DFT results

Compound & Space group & System & Functional & Calculated smallest direct gap [eV] & Energy relative to the unstrained cell [meV/atom] & Uniaxial stress, positive in tension [GPa] \\
\hline
Cl$_4$Cs$_2$RbTl & I4/mmm & +2% uniaxial strain along [001] & DFT-HSE06 & 4.984 & 1.343 & 0.513 \\